1. TbYO₂Te (P2₁/m, No. 11): r2SCAN enthalpy of formation -3.28 eV atom⁻¹